Relaxed structures from a DFT study of the reaction O-TaCl4* + H2O → O-TaCl3(OH)* + HCl (co-reactant's ligand exchange; following O-H* + TaCl5 → O-TaCl4* + HCl; the grafted Ta is bonded to two O of the surface; one surface proton has also moved) on hydroxylated hexagonal La2O3(0001), with 10.0 OH per nm²

They can include metastable forms and reference structures, such as a clean host or a free molecule. Learned potentials proposed many of the starting structures, and made any amorphous part.

A slab (Cl4H11La36O60Ta), relaxed in r2SCAN+rVV10 with the first 45 atoms held:
112
Lattice="11.7859 0 0 -5.893 10.2069 0 0 0 27.5" pbc="T T F"
O 1.963 1.134 6
O 5.891 1.134 6
O 9.82 1.134 6
O -0.001 4.536 6
O 3.927 4.536 6
O 7.856 4.536 6
O -1.966 7.938 6
O 1.963 7.938 6
O 5.891 7.938 6
La -0.001 2.267 6.603
La 3.928 2.267 6.603
La 7.856 2.267 6.603
La -1.965 5.67 6.603
La 1.963 5.67 6.603
La 5.892 5.67 6.603
La -3.93 9.072 6.603
La -0.001 9.072 6.603
La 3.928 9.072 6.603
O 3.926 0 8.106
O 7.855 0 8.106
O 11.784 0 8.106
O 1.962 3.402 8.106
O 5.891 3.402 8.106
O 9.82 3.402 8.106
O -0.002 6.805 8.106
O 3.926 6.805 8.106
O 7.855 6.805 8.106
La 1.96 1.131 9.585
La 5.888 1.131 9.585
La 9.817 1.131 9.585
La -0.005 4.533 9.585
La 3.924 4.533 9.585
La 7.853 4.533 9.585
La -1.969 7.936 9.585
La 1.96 7.936 9.585
La 5.888 7.936 9.585
O -0.004 2.265 10.241
O 3.924 2.265 10.241
O 7.853 2.265 10.241
O -1.968 5.668 10.241
O 1.96 5.668 10.241
O 5.889 5.668 10.241
O -3.933 9.07 10.241
O -0.004 9.07 10.241
O 3.924 9.07 10.241
O 5.864 1.053 12.001
O 1.879 1.169 12.038
O 9.888 1.172 12.042
O 5.906 7.953 11.96
O 7.794 4.548 12.074
O 3.968 4.572 12.124
O -1.881 7.867 12.135
O 1.935 7.918 12.133
O -0.015 4.544 12.216
La 3.886 2.216 12.685
La 7.847 2.193 12.7
La 2.013 5.65 12.733
La 5.898 5.786 12.692
La -3.931 9.078 12.718
La 0.007 9.097 12.681
La 3.989 9.107 12.745
La -0.018 2.253 12.812
La -2.066 5.612 12.766
O 4.066 7.187 14.235
O -5.7 9.912 14.202
O 5.804 2.707 14.265
O 2.44 3.206 14.33
O -3.922 7.128 14.281
O 3.631 0.186 14.387
O 8.16 0.187 14.402
O 9.144 3.197 14.36
H 5.914 3.61 14.658
O 5.917 5.187 15.111
O 1.675 5.871 15.116
O -0.029 8.778 15.058
O -1.57 5.73 15.165
O -0.098 2.403 15.458
La 1.848 1.194 15.628
La 3.732 4.724 15.672
La 5.928 7.776 15.69
La 5.78 0.832 15.867
La 9.583 1.424 15.944
La 8.072 4.669 15.872
La -2.014 7.873 15.878
La 2.067 8.068 15.882
La 0.092 4.632 16.326
O 7.377 2.485 16.722
O -4.028 9.221 16.671
O 4.519 9.508 16.746
O 3.956 2.233 16.873
O 3.869 6.811 17.051
O 7.927 6.609 17.282
O 0.029 6.94 17.276
O 1.616 9.943 17.329
O -1.903 3.634 17.416
H -4.199 9.021 17.596
H 4.186 9.212 17.601
H 7.204 2.449 17.675
O 2.335 4.131 17.761
O -1.533 9.539 17.809
H 3.967 6.515 17.963
H -2.402 9.942 17.98
H 7.836 6.513 18.234
H 0.013 7.23 18.192
H 1.459 10.195 18.246
H 9.643 3.602 18.347
Cl 5.363 4.547 18.404
Ta 3.49 2.979 18.549
H -0.971 9.969 18.502
Cl 1.827 1.215 18.821
Cl 5.511 1.44 19.426
Cl 3.174 3.536 20.824

A slab (Cl4H11La36O60Ta), relaxed in r2SCAN+rVV10 with the first 45 atoms held:
112
Lattice="11.7859 0 0 -5.893 10.2069 0 0 0 27.5" pbc="T T F"
O 1.963 1.134 6
O 5.892 1.134 6
O 9.82 1.134 6
O -0.001 4.536 6
O 3.927 4.536 6
O 7.856 4.536 6
O -1.966 7.938 6
O 1.963 7.938 6
O 5.892 7.938 6
La -0.001 2.267 6.603
La 3.928 2.267 6.603
La 7.856 2.267 6.603
La -1.965 5.67 6.603
La 1.963 5.67 6.603
La 5.892 5.67 6.603
La -3.93 9.072 6.603
La -0.001 9.072 6.603
La 3.928 9.072 6.603
O 3.926 0 8.106
O 7.855 0 8.106
O 11.784 0 8.106
O 1.962 3.402 8.106
O 5.891 3.402 8.106
O 9.82 3.402 8.106
O -0.002 6.805 8.106
O 3.926 6.805 8.106
O 7.855 6.805 8.106
La 1.96 1.131 9.585
La 5.888 1.131 9.585
La 9.817 1.131 9.585
La -0.005 4.533 9.585
La 3.924 4.533 9.585
La 7.853 4.533 9.585
La -1.969 7.936 9.585
La 1.96 7.936 9.585
La 5.888 7.936 9.585
O -0.004 2.265 10.241
O 3.924 2.265 10.241
O 7.853 2.265 10.241
O -1.968 5.668 10.241
O 1.96 5.668 10.241
O 5.889 5.668 10.241
O -3.933 9.07 10.241
O -0.004 9.07 10.241
O 3.924 9.07 10.241
O 1.883 1.161 12.029
O 5.87 7.933 11.969
O 5.901 1.067 12.065
O 9.887 1.143 12.067
O 3.943 4.596 12.093
O 7.803 4.55 12.055
O -1.924 7.886 12.053
O 1.96 7.903 12.119
O 0.008 4.585 12.357
La -0.019 9.048 12.62
La 3.888 2.238 12.659
La 7.886 2.243 12.681
La 5.916 5.755 12.729
La -3.927 9.059 12.724
La -0.008 2.257 12.79
La -2.104 5.679 12.812
La 2.055 5.662 12.803
La 3.981 9.073 12.767
O 5.844 2.975 14.137
O 7.715 6.984 14.081
O 3.739 0.239 14.304
O -5.618 9.786 14.329
O 2.502 3.181 14.363
O 9.206 3.212 14.364
O 4.027 7.341 14.412
O 8.094 0.166 14.511
H 5.877 3.815 14.672
O 0.023 8.406 14.857
O -1.685 5.824 15.2
O -0.094 2.259 15.251
O 1.86 5.782 15.279
La 5.851 0.801 15.446
O 5.814 5.26 15.375
La 1.935 1.211 15.712
La 6.06 7.791 15.66
La 3.706 4.444 15.94
La 8.06 4.619 15.896
La 1.99 8.003 15.92
La 9.674 1.372 15.955
La 0.022 4.492 16.068
La -1.758 7.843 16.271
O 7.362 2.34 16.618
O 4.172 2.045 16.699
O -3.726 9.248 16.769
O 4.078 9.201 16.805
O -1.893 3.527 17.302
O -3.679 6.528 17.269
O 0.151 9.5 17.266
O 1.861 3.479 17.352
O -0.003 6.6 17.383
H 7.433 2.127 17.56
H 4.239 2.075 17.659
H -4.063 9.177 17.67
H 7.615 6.831 18.04
H 9.777 3.339 18.24
H 0.443 9.736 18.155
H 1.794 3.206 18.271
O 4.805 5.089 18.306
H 5.284 5.944 18.338
H 0.269 6.809 18.28
O 5.766 7.742 18.276
Cl 0.124 0.772 18.356
Ta 4.54 9.008 18.626
Cl 8.616 0.692 18.909
Cl 2.698 7.415 18.866
H 4.18 5.168 19.036
Cl 4.792 9.136 20.974

A slab (Cl4H11La36O60Ta), relaxed in r2SCAN+rVV10 with the first 45 atoms held:
112
Lattice="11.7859 0 0 -5.893 10.2069 0 0 0 27.5" pbc="T T F"
O 1.963 1.134 6
O 5.891 1.134 6
O 9.82 1.134 6
O -0.001 4.536 6
O 3.927 4.536 6
O 7.856 4.536 6
O -1.966 7.938 6
O 1.963 7.938 6
O 5.891 7.938 6
La -0.001 2.267 6.603
La 3.928 2.267 6.603
La 7.856 2.267 6.603
La -1.965 5.67 6.603
La 1.963 5.67 6.603
La 5.892 5.67 6.603
La -3.93 9.072 6.603
La -0.001 9.072 6.603
La 3.928 9.072 6.603
O 3.926 0 8.106
O 7.855 0 8.106
O 11.784 0 8.106
O 1.962 3.402 8.106
O 5.891 3.402 8.106
O 9.82 3.402 8.106
O -0.002 6.805 8.106
O 3.926 6.805 8.106
O 7.855 6.805 8.106
La 1.96 1.131 9.585
La 5.888 1.131 9.585
La 9.817 1.131 9.585
La -0.005 4.533 9.585
La 3.924 4.533 9.585
La 7.853 4.533 9.585
La -1.969 7.936 9.585
La 1.96 7.936 9.585
La 5.888 7.936 9.585
O -0.004 2.265 10.241
O 3.924 2.265 10.241
O 7.853 2.265 10.241
O -1.968 5.668 10.241
O 1.96 5.668 10.241
O 5.889 5.668 10.241
O -3.933 9.07 10.241
O -0.004 9.07 10.241
O 3.924 9.07 10.241
O 5.873 1.043 12.01
O 1.882 1.162 12.047
O 5.903 7.957 11.959
O 9.876 1.165 12.055
O 3.985 4.576 12.114
O 7.793 4.552 12.073
O -1.892 7.868 12.133
O 1.939 7.916 12.137
O -0.022 4.565 12.215
La 3.898 2.218 12.674
La 7.836 2.199 12.697
La 2.025 5.647 12.731
La 5.901 5.795 12.709
La -3.937 9.069 12.721
La 0.002 9.082 12.694
La -0.015 2.271 12.766
La -2.078 5.617 12.791
La 3.987 9.091 12.759
O 5.784 2.726 14.293
O 2.485 3.215 14.315
O -3.944 7.199 14.302
O 4.099 7.167 14.259
O 6.045 9.884 14.258
O 3.682 0.2 14.361
O 8.149 0.172 14.429
O 9.104 3.205 14.368
H 5.937 3.64 14.656
O 5.976 5.18 15.134
O 1.692 5.879 15.087
O -0.022 8.75 15.084
O -1.635 5.727 15.186
O -0.09 2.425 15.28
La 1.854 1.187 15.57
La 3.762 4.708 15.67
La 5.952 7.778 15.747
La 5.751 0.803 15.821
La 9.689 1.399 15.841
La -2.037 7.87 15.944
La 2.078 8.026 15.929
La 8.077 4.602 15.957
La 0.101 4.608 16.27
O -4.03 9.268 16.731
O 7.463 2.299 16.752
O 4.287 9.424 16.774
O 3.829 2.047 16.993
O 3.929 6.722 17.11
O 7.9 6.58 17.288
O 0.033 6.866 17.273
O -1.867 3.55 17.383
O 2.247 4.135 17.528
O 1.276 9.701 17.558
H 7.318 2.392 17.702
H 4.185 9.08 17.668
H -4.044 9.351 17.691
O -1.224 9.446 17.782
H -0.225 9.386 17.94
H 3.968 6.384 18.012
H 7.816 6.664 18.242
H 0.068 7.08 18.21
H -1.9 3.428 18.337
H 1.721 10.129 18.293
Cl 1.053 1.604 18.53
Ta 3.157 2.902 18.539
Cl 5.301 4.151 18.451
H -1.571 10.027 18.5
Cl 4.066 1.119 20.005
Cl 2.69 4.098 20.551

A slab (Cl4H13La36O61Ta), relaxed in r2SCAN+rVV10 with the first 45 atoms held:
115
Lattice="11.7859 0 0 -5.893 10.2069 0 0 0 27.5" pbc="T T F"
O 1.963 1.134 6
O 5.891 1.134 6
O 9.82 1.134 6
O -0.001 4.536 6
O 3.927 4.536 6
O 7.856 4.536 6
O -1.966 7.938 6
O 1.963 7.938 6
O 5.891 7.938 6
La -0.001 2.267 6.603
La 3.928 2.267 6.603
La 7.856 2.267 6.603
La -1.965 5.67 6.603
La 1.963 5.67 6.603
La 5.892 5.67 6.603
La -3.93 9.072 6.603
La -0.001 9.072 6.603
La 3.928 9.072 6.603
O 3.926 0 8.106
O 7.855 0 8.106
O 11.784 0 8.106
O 1.962 3.402 8.106
O 5.891 3.402 8.106
O 9.82 3.402 8.106
O -0.002 6.805 8.106
O 3.926 6.805 8.106
O 7.855 6.805 8.106
La 1.96 1.131 9.585
La 5.888 1.131 9.585
La 9.817 1.131 9.585
La -0.005 4.533 9.585
La 3.924 4.533 9.585
La 7.853 4.533 9.585
La -1.969 7.936 9.585
La 1.96 7.936 9.585
La 5.888 7.936 9.585
O -0.004 2.265 10.241
O 3.924 2.265 10.241
O 7.853 2.265 10.241
O -1.968 5.668 10.241
O 1.96 5.668 10.241
O 5.889 5.668 10.241
O -3.933 9.07 10.241
O -0.004 9.07 10.241
O 3.924 9.07 10.241
O 5.864 1.045 12.011
O 5.905 7.956 11.953
O 1.88 1.151 12.054
O 9.871 1.164 12.062
O 3.973 4.572 12.113
O 7.787 4.558 12.066
O -1.886 7.869 12.124
O 1.945 7.926 12.133
O -0.007 4.571 12.223
La 3.889 2.22 12.672
La 7.83 2.209 12.695
La 5.891 5.791 12.712
La -3.928 9.053 12.713
La 0.004 9.082 12.693
La -0.02 2.277 12.763
La -2.074 5.616 12.78
La 2.04 5.663 12.755
La 3.995 9.085 12.756
O 4.11 7.184 14.219
O 5.76 2.751 14.277
O 2.467 3.194 14.339
O 9.114 3.23 14.35
O -3.923 7.151 14.295
O 6.079 9.85 14.259
O 3.705 0.175 14.367
O 8.064 0.279 14.458
H 5.937 3.659 14.649
O 5.963 5.172 15.142
O 1.751 5.847 15.132
O 0.028 8.719 15.081
O -1.576 5.737 15.162
O -0.118 2.397 15.257
La 1.832 1.147 15.547
La 3.783 4.629 15.728
La 5.954 7.774 15.737
La 5.806 0.802 15.761
La 9.642 1.433 15.864
La 8.099 4.657 15.914
La -2.001 7.875 15.943
La 2.081 7.976 16.029
La 0.114 4.579 16.245
O 7.402 2.392 16.735
O -4.023 9.268 16.754
O 4.274 9.433 16.76
O 3.73 2.171 17.006
O 4.063 6.677 17.029
O 7.931 6.586 17.295
O -0.001 6.851 17.256
O -1.885 3.577 17.358
O 1.295 9.773 17.541
H 7.254 2.465 17.686
O 2.251 4.322 17.706
H 4.219 9.187 17.691
H -4.024 9.315 17.716
O -1.209 9.523 17.716
H -0.219 9.452 17.912
H 3.941 6.591 17.983
H 7.863 6.68 18.249
H 0.211 7.025 18.181
H -1.91 3.482 18.315
H 1.722 10.098 18.337
Cl 0.9 1.747 18.406
H -1.602 10.061 18.446
Ta 3.082 2.935 18.593
Cl 5.234 4.083 18.696
H 2.129 5.877 18.829
O 2.178 6.799 19.146
Cl 3.792 1.006 19.977
H 2.281 6.692 20.097
Cl 2.505 3.946 20.719

A slab (Cl4H13La36O61Ta), relaxed in r2SCAN+rVV10 with the first 45 atoms held:
115
Lattice="11.7859 0 0 -5.893 10.2069 0 0 0 27.5" pbc="T T F"
O 1.963 1.134 6
O 5.891 1.134 6
O 9.82 1.134 6
O -0.001 4.536 6
O 3.927 4.536 6
O 7.856 4.536 6
O -1.966 7.938 6
O 1.963 7.938 6
O 5.891 7.938 6
La -0.001 2.267 6.603
La 3.928 2.267 6.603
La 7.856 2.267 6.603
La -1.965 5.67 6.603
La 1.963 5.67 6.603
La 5.892 5.67 6.603
La -3.93 9.072 6.603
La -0.001 9.072 6.603
La 3.928 9.072 6.603
O 3.926 0 8.106
O 7.855 0 8.106
O 11.784 0 8.106
O 1.962 3.402 8.106
O 5.891 3.402 8.106
O 9.82 3.402 8.106
O -0.002 6.805 8.106
O 3.926 6.805 8.106
O 7.855 6.805 8.106
La 1.96 1.131 9.585
La 5.888 1.131 9.585
La 9.817 1.131 9.585
La -0.005 4.533 9.585
La 3.924 4.533 9.585
La 7.853 4.533 9.585
La -1.969 7.936 9.585
La 1.96 7.936 9.585
La 5.888 7.936 9.585
O -0.004 2.265 10.241
O 3.924 2.265 10.241
O 7.853 2.265 10.241
O -1.968 5.668 10.241
O 1.96 5.668 10.241
O 5.889 5.668 10.241
O -3.933 9.07 10.241
O -0.004 9.07 10.241
O 3.924 9.07 10.241
O 5.868 1.047 12.009
O 5.902 7.952 11.959
O 1.878 1.16 12.051
O 9.879 1.162 12.051
O 3.977 4.574 12.117
O 7.787 4.554 12.073
O -1.885 7.869 12.127
O 1.945 7.925 12.144
O -0.013 4.559 12.215
La 3.891 2.217 12.675
La 7.841 2.199 12.7
La 2.026 5.653 12.731
La 5.896 5.791 12.709
La -3.93 9.06 12.719
La 0.002 9.087 12.691
La -0.023 2.269 12.779
La -2.072 5.616 12.773
La 3.996 9.097 12.76
O -5.689 9.862 14.249
O 5.779 2.733 14.283
O 2.476 3.199 14.334
O 9.134 3.223 14.34
O -3.938 7.152 14.298
O 4.095 7.188 14.263
O 3.688 0.186 14.367
O 8.131 0.226 14.441
H 5.923 3.64 14.663
O 5.941 5.182 15.146
O 1.713 5.868 15.091
O 0 8.755 15.079
O -1.592 5.764 15.153
O -0.113 2.398 15.312
La 1.837 1.168 15.568
La 3.747 4.691 15.692
La 5.958 7.773 15.747
La 5.769 0.813 15.808
La 9.634 1.443 15.911
La 8.091 4.664 15.884
La -2.004 7.885 15.944
La 2.102 8.03 15.915
La 0.098 4.608 16.254
O 7.404 2.403 16.731
O -3.998 9.258 16.735
O 4.315 9.421 16.695
O 3.811 2.027 17.037
O 3.929 6.713 17.111
O -1.901 3.667 17.349
O 7.903 6.585 17.288
O 0.062 6.876 17.265
O 1.352 9.768 17.509
O 2.213 4.102 17.559
H 4.174 9.233 17.629
H 7.315 2.446 17.691
H -4.022 9.316 17.696
O -1.151 9.457 17.793
H 3.966 6.41 18.025
H -0.158 9.421 17.959
H 7.851 6.644 18.246
H 0.083 7.072 18.206
H 1.916 10.186 18.166
H 9.763 3.376 18.257
Cl 0.994 1.541 18.526
H -1.523 10.028 18.507
Ta 3.139 2.888 18.571
Cl 5.22 4.152 18.583
O 9.601 1.132 18.975
H 10.563 1.182 19.105
H 9.225 1.252 19.853
Cl 3.989 1.065 20.032
Cl 2.514 3.99 20.607

A slab (Cl4H13La36O61Ta), relaxed in r2SCAN+rVV10 with the first 45 atoms held:
115
Lattice="11.7859 0 0 -5.893 10.2069 0 0 0 27.5" pbc="T T F"
O 1.963 1.134 6
O 5.892 1.134 6
O 9.82 1.134 6
O -0.001 4.536 6
O 3.927 4.536 6
O 7.856 4.536 6
O -1.966 7.938 6
O 1.963 7.938 6
O 5.892 7.938 6
La -0.001 2.267 6.603
La 3.928 2.267 6.603
La 7.856 2.267 6.603
La -1.965 5.67 6.603
La 1.963 5.67 6.603
La 5.892 5.67 6.603
La -3.93 9.072 6.603
La -0.001 9.072 6.603
La 3.928 9.072 6.603
O 3.926 0 8.106
O 7.855 0 8.106
O 11.784 0 8.106
O 1.962 3.402 8.106
O 5.891 3.402 8.106
O 9.82 3.402 8.106
O -0.002 6.805 8.106
O 3.926 6.805 8.106
O 7.855 6.805 8.106
La 1.96 1.131 9.585
La 5.888 1.131 9.585
La 9.817 1.131 9.585
La -0.005 4.533 9.585
La 3.924 4.533 9.585
La 7.853 4.533 9.585
La -1.969 7.936 9.585
La 1.96 7.936 9.585
La 5.888 7.936 9.585
O -0.004 2.265 10.241
O 3.924 2.265 10.241
O 7.853 2.265 10.241
O -1.968 5.668 10.241
O 1.96 5.668 10.241
O 5.889 5.668 10.241
O -3.933 9.07 10.241
O -0.004 9.07 10.241
O 3.924 9.07 10.241
O 5.876 1.043 12.003
O 1.878 1.168 12.048
O 5.9 7.957 11.964
O 9.883 1.163 12.054
O 3.978 4.583 12.114
O 7.799 4.561 12.073
O -1.898 7.862 12.136
O 1.941 7.909 12.138
O -0.019 4.563 12.202
La 3.903 2.218 12.667
La 7.841 2.203 12.688
La 2.017 5.643 12.743
La 5.901 5.79 12.708
La -3.937 9.074 12.719
La 0 9.078 12.678
La -0.017 2.276 12.78
La -2.067 5.607 12.805
La 3.984 9.094 12.753
O 5.807 2.742 14.263
O 2.53 3.196 14.321
O 9.143 3.211 14.33
O -3.946 7.198 14.299
O 4.079 7.164 14.265
O 6.028 9.92 14.251
O 3.68 0.189 14.351
O 8.124 0.187 14.414
H 5.936 3.648 14.651
O -0.017 8.732 15.049
O 5.969 5.191 15.143
O 1.679 5.845 15.123
O -1.631 5.723 15.231
O -0.05 2.465 15.337
La 1.866 1.203 15.575
La 3.751 4.722 15.663
La 5.948 7.775 15.742
La 5.79 0.79 15.764
La 9.713 1.41 15.816
La 8.085 4.601 15.941
La -2.039 7.884 15.922
La 2.076 8.021 15.908
La 0.082 4.637 16.436
O 7.442 2.297 16.7
O -4.038 9.258 16.703
O 4.287 9.431 16.758
O 3.907 2.034 16.989
O 3.927 6.736 17.119
O 7.911 6.574 17.287
O 0.056 6.961 17.251
O -1.951 3.474 17.355
O 1.274 9.702 17.543
O 2.312 4.091 17.564
H 4.165 9.078 17.645
H 7.418 2.371 17.661
H -4.046 9.345 17.663
O -1.223 9.458 17.773
H -0.216 9.41 17.911
H 3.975 6.391 18.018
H 7.796 6.654 18.238
H 0.112 7.208 18.178
H -1.718 3.466 18.291
H 1.712 10.156 18.266
Ta 3.275 2.867 18.531
Cl 5.324 4.209 18.513
H -1.544 10.057 18.481
Cl 1.225 1.495 18.598
O -0.135 4.595 19.2
H 0.705 4.378 19.66
H -0.527 5.297 19.726
Cl 4.314 1.199 20.033
Cl 2.608 4.031 20.598

A slab (Cl3H12La36O61Ta), relaxed in r2SCAN+rVV10 with the first 45 atoms held:
113
Lattice="11.7859 0 0 -5.893 10.2069 0 0 0 27.5" pbc="T T F"
O 1.963 1.134 6
O 5.891 1.134 6
O 9.82 1.134 6
O -0.001 4.536 6
O 3.927 4.536 6
O 7.856 4.536 6
O -1.966 7.938 6
O 1.963 7.938 6
O 5.891 7.938 6
La -0.001 2.267 6.603
La 3.928 2.267 6.603
La 7.856 2.267 6.603
La -1.965 5.67 6.603
La 1.963 5.67 6.603
La 5.892 5.67 6.603
La -3.93 9.072 6.603
La -0.001 9.072 6.603
La 3.928 9.072 6.603
O 3.926 0 8.106
O 7.855 0 8.106
O 11.784 0 8.106
O 1.962 3.402 8.106
O 5.891 3.402 8.106
O 9.82 3.402 8.106
O -0.002 6.805 8.106
O 3.926 6.805 8.106
O 7.855 6.805 8.106
La 1.96 1.131 9.585
La 5.888 1.131 9.585
La 9.817 1.131 9.585
La -0.005 4.533 9.585
La 3.924 4.533 9.585
La 7.853 4.533 9.585
La -1.969 7.936 9.585
La 1.96 7.936 9.585
La 5.888 7.936 9.585
O -0.004 2.265 10.241
O 3.924 2.265 10.241
O 7.853 2.265 10.241
O -1.968 5.668 10.241
O 1.96 5.668 10.241
O 5.889 5.668 10.241
O -3.933 9.07 10.241
O -0.004 9.07 10.241
O 3.924 9.07 10.241
O 5.885 1.039 12.016
O 1.881 1.174 12.032
O 5.897 7.957 11.963
O 9.88 1.164 12.066
O 3.987 4.587 12.118
O 7.81 4.56 12.077
O -1.907 7.867 12.129
O 1.935 7.907 12.133
O -0.036 4.554 12.232
La 3.903 2.217 12.672
La 7.847 2.21 12.694
La 2.01 5.636 12.721
La 5.91 5.795 12.694
La -3.947 9.1 12.739
La -0.005 9.068 12.676
La -0.001 2.25 12.8
La -2.072 5.626 12.806
La 3.985 9.093 12.76
O 5.967 9.897 14.232
O 5.825 2.758 14.251
O 2.483 3.216 14.278
O 4.063 7.162 14.3
O -3.94 7.282 14.332
O 3.656 0.223 14.362
O 8.101 0.175 14.45
O 9.104 3.178 14.408
H 5.951 3.669 14.625
O 6.004 5.226 15.089
O 1.645 5.871 15.081
O -0.059 8.69 15.051
O -1.695 5.714 15.225
O -0.053 2.404 15.363
La 3.771 4.777 15.605
La 5.842 0.777 15.733
La 1.957 1.298 15.683
La 5.945 7.818 15.736
La 9.706 1.385 15.854
La -2.073 7.881 15.946
La 2.048 8.014 15.918
La 8.045 4.572 15.999
La 0.083 4.618 16.299
O -4.071 9.298 16.721
O 4.067 2.002 16.849
O 7.48 2.276 16.81
O 4.258 9.402 16.801
O 3.811 6.69 17.177
O 7.82 6.57 17.309
O 0.039 6.859 17.3
O -1.84 3.516 17.419
O 2.231 3.768 17.383
O 1.222 9.662 17.546
H 7.196 2.319 17.734
H 4.125 9.026 17.678
H -4.038 9.429 17.677
O 5.068 4.152 17.788
O -1.27 9.411 17.845
H -0.253 9.397 17.934
H 3.647 6.397 18.083
H 7.827 6.802 18.241
H 0.056 7.144 18.218
H 1.597 10.166 18.273
Ta 3.566 2.946 18.387
H 9.752 3.397 18.353
H 5.21 4.894 18.387
H -1.563 10.074 18.492
Cl 1.894 1.272 19.056
Cl 5.23 1.646 19.724
Cl 3.335 4.557 20.185

A slab (Cl3H12La36O61Ta), relaxed in r2SCAN+rVV10 with the first 45 atoms held:
113
Lattice="11.7859 0 0 -5.893 10.2069 0 0 0 27.5" pbc="T T F"
O 1.963 1.134 6
O 5.892 1.134 6
O 9.82 1.134 6
O -0.001 4.536 6
O 3.927 4.536 6
O 7.856 4.536 6
O -1.966 7.938 6
O 1.963 7.938 6
O 5.892 7.938 6
La -0.001 2.267 6.603
La 3.928 2.267 6.603
La 7.856 2.267 6.603
La -1.965 5.67 6.603
La 1.963 5.67 6.603
La 5.892 5.67 6.603
La -3.93 9.072 6.603
La -0.001 9.072 6.603
La 3.928 9.072 6.603
O 3.926 0 8.106
O 7.855 0 8.106
O 11.784 0 8.106
O 1.962 3.402 8.106
O 5.891 3.402 8.106
O 9.82 3.402 8.106
O -0.002 6.805 8.106
O 3.926 6.805 8.106
O 7.855 6.805 8.106
La 1.96 1.131 9.585
La 5.888 1.131 9.585
La 9.817 1.131 9.585
La -0.005 4.533 9.585
La 3.924 4.533 9.585
La 7.853 4.533 9.585
La -1.969 7.936 9.585
La 1.96 7.936 9.585
La 5.888 7.936 9.585
O -0.004 2.265 10.241
O 3.924 2.265 10.241
O 7.853 2.265 10.241
O -1.968 5.668 10.241
O 1.96 5.668 10.241
O 5.889 5.668 10.241
O -3.933 9.07 10.241
O -0.004 9.07 10.241
O 3.924 9.07 10.241
O 5.873 1.042 12.006
O 5.903 7.952 11.962
O 1.882 1.157 12.054
O 9.875 1.166 12.054
O 3.983 4.579 12.106
O 7.793 4.559 12.073
O -1.895 7.865 12.128
O 1.939 7.916 12.143
O -0.019 4.573 12.205
La 3.901 2.222 12.669
La 7.835 2.203 12.692
La 2.028 5.644 12.744
La 5.898 5.789 12.715
La -3.933 9.058 12.715
La -0.003 9.08 12.692
La -0.018 2.283 12.753
La -2.073 5.617 12.798
La 3.987 9.091 12.758
O 3.698 0.188 14.342
O 5.791 2.736 14.274
O 2.483 3.225 14.301
O -3.94 7.18 14.306
O 4.094 7.184 14.265
O 6.048 9.885 14.258
O 8.135 0.194 14.431
O 9.106 3.218 14.354
H 5.932 3.642 14.659
O 1.701 5.867 15.112
O -0.011 8.735 15.081
O 5.958 5.18 15.157
O -1.613 5.733 15.204
O -0.095 2.448 15.254
La 1.839 1.174 15.518
La 3.751 4.68 15.706
La 5.951 7.773 15.748
La 5.771 0.797 15.794
La 9.694 1.415 15.828
La 8.087 4.622 15.938
La 2.086 8.023 15.933
La -2.02 7.877 15.97
La 0.118 4.601 16.313
O 7.457 2.317 16.737
O -4.026 9.276 16.719
O 4.274 9.429 16.762
O 3.826 2.112 16.9
O 3.959 6.721 17.123
O 7.899 6.583 17.298
O 0.026 6.882 17.297
O -1.884 3.562 17.379
O 1.279 9.715 17.548
O 2.266 4.192 17.628
H 7.313 2.423 17.686
H 4.19 9.087 17.658
H -4.037 9.395 17.675
O -1.252 9.523 17.797
H 3.981 6.371 18.02
H -0.271 9.451 17.984
H 0.084 7.118 18.227
H 1.782 10.178 18.222
H -1.894 3.41 18.329
H 7.81 6.665 18.251
Cl 0.941 1.675 18.393
Ta 3.179 2.839 18.512
H -1.639 10.166 18.475
Cl 5.302 4.086 18.567
O 3.769 1.107 19.395
H 3.545 0.959 20.317
Cl 2.759 3.634 20.742
